compound & space group & theory & result \\
\hline
Ti$_{2}$Co$_{2}$Ni & Cmcm & DFT (r2SCAN) & electron occupation of the 3d subshell per titanium atom 3.0; occupied Ti 3d band center relative to the Fermi level -2.39 eV; electron occupation of the 3d subshell per cobalt atom 7.8; occupied Co 3d band center relative to the Fermi level -2.61 eV; electron occupation of the 3d subshell per nickel atom 8.8; occupied Ni 3d band center relative to the Fermi level -2.44 eV \\
LaMn4Al8 & I4/mmm & DFT (r2SCAN) & electron occupation of the 5d subshell per lanthanum atom 2.6; occupied La 5d band center relative to the Fermi level -2.54 eV; electron occupation of the 4f subshell per lanthanum atom 0.2; occupied La 4f band center relative to the Fermi level -1.48 eV; electron occupation of the 3d subshell per manganese atom 5.8; occupied Mn 3d band center relative to the Fermi level -2.48 eV \\
La$_{5}$S$_{6}$ & C2/m & r2SCAN+rVV10 & electron occupation of the 5d subshell per lanthanum atom 1.9; electron occupation of the 4f subshell per lanthanum atom 0.2; occupied La 4f band center relative to the Fermi level -2.98 eV; electron occupation of the 3p subshell per sulfur atom 4.6; occupied S 3p band center relative to the Fermi level -4.09 eV \\
Eu3AlVS7 & P63 & DFT (r2SCAN) & electron occupation of the 3p subshell per sulfur atom 4.7; occupied S 3p band center relative to the Fermi level -2.49 eV \\
Hf3Zr2NbN6 & C2/m & DFT (r2SCAN) & electron occupation of the 2p subshell per nitrogen atom 4.1; occupied N 2p band center relative to the Fermi level -5.76 eV \\
CsCuZrSeS$_{2}$ & Cmcm & r2SCAN+rVV10 & electron occupation of the 5p subshell per cesium atom 6.0; centre of gravity of the occupied Cs 5p states with respect to the top of the valence band -9.01 eV; electron occupation of the 3d subshell per copper atom 9.7; centre of gravity of the occupied Cu 3d states with respect to the top of the valence band -2.57 eV; electron occupation of the 4d subshell per zirconium atom 2.7; electron occupation of the 4p subshell per selenium atom 4.8 \\
C18H36F6N4NiO6S4 & P-1 & r2SCAN+rVV10 & electron occupation of the 2p subshell per carbon atom 2.8; centre of gravity of the occupied C 2p states with respect to the top of the valence band -5.86 eV; electron occupation of the 2p subshell per oxygen atom 4.8; centre of gravity of the occupied O 2p states with respect to the top of the valence band -4.14 eV; electron occupation of the 3p subshell per sulfur atom 2.7; centre of gravity of the occupied S 3p states with respect to the top of the valence band -3.57 eV \\
YIn2Sn & P4/mmm & DFT (r2SCAN) & electron occupation of the 4d subshell per yttrium atom 2.3; occupied Y 4d band center relative to the Fermi level -2.53 eV; electron occupation of the 5s subshell per indium atom 1.2; occupied In 5s band center relative to the Fermi level -5.46 eV; electron occupation of the 5p subshell per indium atom 1.9; occupied In 5p band center relative to the Fermi level -3.41 eV \\
Mg$_{3}$Ni$_{9}$C$_{2}$P & P$\bar{3}$m1 & DFT (r2SCAN) & electron occupation of the 3d subshell per nickel atom 8.9; occupied Ni 3d band center relative to the Fermi level -2.17 eV; electron occupation of the 2p subshell per carbon atom 3.6; occupied C 2p band center relative to the Fermi level -5.91 eV; electron occupation of the 3p subshell per phosphorus atom 4.1; occupied P 3p band center relative to the Fermi level -5.42 eV \\
TaMoSi & P$\bar{6}$2m & DFT (r2SCAN) & electron occupation of the 5d subshell per tantalum atom 4.0; occupied Ta 5d band center relative to the Fermi level -2.76 eV; electron occupation of the 4d subshell per molybdenum atom 5.5; occupied Mo 4d band center relative to the Fermi level -2.41 eV; electron occupation of the 3p subshell per silicon atom 2.8; occupied Si 3p band center relative to the Fermi level -3.94 eV \\
Hf2ZnIn & I4/mmm & DFT (r2SCAN) & electron occupation of the 5d subshell per hafnium atom 3.3; occupied Hf 5d band center relative to the Fermi level -1.75 eV; electron occupation of the 3d subshell per zinc atom 9.9; occupied Zn 3d band center relative to the Fermi level -7.22 eV; electron occupation of the 5s subshell per indium atom 1.2; occupied In 5s band center relative to the Fermi level -6.42 eV \\
Sr$_{3}$B$_{6}$O$_{11}$(OH)$_{2}$ & P$\bar{1}$ & DFT (r2SCAN) & electron occupation of the 1s subshell per hydrogen atom 0.4; centre of gravity of the occupied H 1s states with respect to the top of the valence band -6.50 eV; electron occupation of the 2p subshell per boron atom 1.1; centre of gravity of the occupied B 2p states with respect to the top of the valence band -5.16 eV; electron occupation of the 2p subshell per oxygen atom 5.0; centre of gravity of the occupied O 2p states with respect to the top of the valence band -2.95 eV \\
B2Co5Hf2Zn & P4/mbm & DFT (r2SCAN) & electron occupation of the 5d subshell per hafnium atom 3.2; occupied Hf 5d band center relative to the Fermi level -3.33 eV; electron occupation of the 3d subshell per cobalt atom 7.9; occupied Co 3d band center relative to the Fermi level -2.35 eV; electron occupation of the 3d subshell per zinc atom 9.9; occupied Zn 3d band center relative to the Fermi level -7.21 eV \\
CsCuH$_{2}$ & R$\bar{3}$m & DFT (r2SCAN) & electron occupation of the 5p subshell per cesium atom 6.0; centre of gravity of the occupied Cs 5p states with respect to the top of the valence band -10.16 eV; electron occupation of the 3d subshell per copper atom 9.8; centre of gravity of the occupied Cu 3d states with respect to the top of the valence band -2.02 eV; electron occupation of the 1s subshell per hydrogen atom 1.5; centre of gravity of the occupied H 1s states with respect to the top of the valence band -4.04 eV \\
Ba2PdO3 & Immm & DFT (r2SCAN) & electron occupation of the 5p subshell per barium atom 5.8; centre of gravity of the occupied Ba 5p states with respect to the top of the valence band -11.68 eV; electron occupation of the 4d subshell per palladium atom 8.6; centre of gravity of the occupied Pd 4d states with respect to the top of the valence band -2.73 eV; electron occupation of the 2p subshell per oxygen atom 5.2; centre of gravity of the occupied O 2p states with respect to the top of the valence band -2.57 eV \\
Ta2FeNi9 & P4/mmm & DFT (r2SCAN) & electron occupation of the 5d subshell per tantalum atom 4.1; occupied Ta 5d band center relative to the Fermi level -4.17 eV; electron occupation of the 3d subshell per iron atom 6.5; occupied Fe 3d band center relative to the Fermi level -4.04 eV; electron occupation of the 3d subshell per nickel atom 8.8; occupied Ni 3d band center relative to the Fermi level -2.81 eV \\
Ni$_{7}$Si$_{2}$Sb & I4/mmm & DFT (r2SCAN) & electron occupation of the 3d subshell per nickel atom 8.9; occupied Ni 3d band center relative to the Fermi level -2.21 eV; electron occupation of the 3p subshell per silicon atom 3.2; occupied Si 3p band center relative to the Fermi level -4.45 eV; electron occupation of the 5s subshell per antimony atom 1.6; occupied Sb 5s band center relative to the Fermi level -11.09 eV \\
BSeF & C2/m & r2SCAN+rVV10 & electron occupation of the 2p subshell per boron atom 1.4; centre of gravity of the occupied B 2p states with respect to the top of the valence band -4.68 eV; electron occupation of the 4p subshell per selenium atom 4.0; centre of gravity of the occupied Se 4p states with respect to the top of the valence band -2.81 eV; electron occupation of the 2p subshell per fluorine atom 5.4; centre of gravity of the occupied F 2p states with respect to the top of the valence band -6.27 eV \\
NiCu9Au2 & P-1 & DFT (r2SCAN) & electron occupation of the 3d subshell per nickel atom 9.0; occupied Ni 3d band center relative to the Fermi level -1.34 eV; electron occupation of the 3d subshell per copper atom 9.8; occupied Cu 3d band center relative to the Fermi level -2.82 eV; electron occupation of the 5d subshell per gold atom 9.7; occupied Au 5d band center relative to the Fermi level -5.23 eV \\
HgCo(CO3)2 & R-3 & r2SCAN+U & electron occupation of the 2p subshell per oxygen atom 4.8; centre of gravity of the occupied O 2p states with respect to the top of the valence band -4.17 eV \\
MnAu$_{3}$Al$_{2}$ & Cmmm & DFT (r2SCAN) & electron occupation of the 3d subshell per manganese atom 5.6; occupied Mn 3d band center relative to the Fermi level -3.36 eV; electron occupation of the 5d subshell per gold atom 9.6; occupied Au 5d band center relative to the Fermi level -5.75 eV; electron occupation of the 3p subshell per aluminum atom 2.5; occupied Al 3p band center relative to the Fermi level -4.83 eV \\
PuMg2H7 & P41212 & DFT (r2SCAN) & electron occupation of the 6d subshell per plutonium atom 2.5; centre of gravity of the occupied Pu 6d states with respect to the top of the valence band -4.84 eV; electron occupation of the 5f subshell per plutonium atom 5.4; centre of gravity of the occupied Pu 5f states with respect to the top of the valence band -1.24 eV; electron occupation of the 1s subshell per hydrogen atom 1.3; centre of gravity of the occupied H 1s states with respect to the top of the valence band -4.78 eV \\
CsCdAuS$_{2}$ & Cmme & r2SCAN+rVV10 & electron occupation of the 3p subshell per sulfur atom 5.1; centre of gravity of the occupied S 3p states with respect to the top of the valence band -2.34 eV \\
Co$_{2}$PtNb$_{4}$Se$_{12}$ & C2/m & r2SCAN+rVV10 & electron occupation of the 3d subshell per cobalt atom 7.8; occupied Co 3d band center relative to the Fermi level -1.93 eV; electron occupation of the 5d subshell per platinum atom 8.7; occupied Pt 5d band center relative to the Fermi level -3.26 eV; electron occupation of the 4d subshell per niobium atom 4.1; electron occupation of the 4p subshell per selenium atom 4.3 \\
Ca$_{2}$ScNbO$_{6}$ & C2/m & DFT (r2SCAN) & electron occupation of the 3d subshell per scandium atom 1.2; centre of gravity of the occupied Sc 3d states with respect to the top of the valence band -2.37 eV; electron occupation of the 4d subshell per niobium atom 2.5; centre of gravity of the occupied Nb 4d states with respect to the top of the valence band -3.40 eV; electron occupation of the 2p subshell per oxygen atom 5.1; centre of gravity of the occupied O 2p states with respect to the top of the valence band -1.75 eV \\
NaMo(SO4)2 & P-3 & r2SCAN+U & electron occupation of the 4d subshell per molybdenum atom 4.0; centre of gravity of the occupied Mo 4d states with respect to the top of the valence band -2.69 eV; electron occupation of the 3p subshell per sulfur atom 1.2; centre of gravity of the occupied S 3p states with respect to the top of the valence band -7.29 eV; electron occupation of the 2p subshell per oxygen atom 4.9; centre of gravity of the occupied O 2p states with respect to the top of the valence band -4.05 eV \\
Y$_{6}$GaSb$_{2}$ & P$\bar{6}$2m & r2SCAN+rVV10 & electron occupation of the 5s subshell per antimony atom 1.5; occupied Sb 5s band center relative to the Fermi level -10.09 eV; electron occupation of the 5p subshell per antimony atom 3.8; occupied Sb 5p band center relative to the Fermi level -3.35 eV \\
AgSnAsTe$_{3}$ & P2$_{1}$/m & r2SCAN+rVV10 & electron occupation of the 4d subshell per silver atom 9.9; centre of gravity of the occupied Ag 4d states with respect to the top of the valence band -4.39 eV; electron occupation of the 5s subshell per tin atom 1.9; centre of gravity of the occupied Sn 5s states with respect to the top of the valence band -6.17 eV; electron occupation of the 5p subshell per tin atom 2.0; centre of gravity of the occupied Sn 5p states with respect to the top of the valence band -3.54 eV \\
NiMn$_{2}$Ti$_{3}$(PO$_{4}$)$_{6}$ & R3 & r2SCAN+U & electron occupation of the 3p subshell per phosphorus atom 1.0; centre of gravity of the occupied P 3p states with respect to the top of the valence band -5.76 eV; electron occupation of the 2p subshell per oxygen atom 5.0; centre of gravity of the occupied O 2p states with respect to the top of the valence band -3.56 eV \\
SrIr$_{2}$Ga$_{2}$B & P4/mmm & DFT (r2SCAN) & electron occupation of the 2p subshell per boron atom 2.4; occupied B 2p band center relative to the Fermi level -5.50 eV \\
LaScPd$_{2}$ & P4/mmm & DFT (r2SCAN) & electron occupation of the 5d subshell per lanthanum atom 2.2; occupied La 5d band center relative to the Fermi level -2.10 eV; electron occupation of the 4f subshell per lanthanum atom 0.2; occupied La 4f band center relative to the Fermi level -1.92 eV; electron occupation of the 3d subshell per scandium atom 1.7; occupied Sc 3d band center relative to the Fermi level -2.47 eV \\
C$_{18}$H$_{16}$FeNO$_{3}$Re & P$\bar{1}$ & r2SCAN+rVV10 & electron occupation of the 3d subshell per iron atom 6.7; centre of gravity of the occupied Fe 3d states with respect to the top of the valence band -0.59 eV; electron occupation of the 2p subshell per carbon atom 2.8; centre of gravity of the occupied C 2p states with respect to the top of the valence band -5.17 eV; electron occupation of the 2p subshell per oxygen atom 4.6; centre of gravity of the occupied O 2p states with respect to the top of the valence band -4.20 eV \\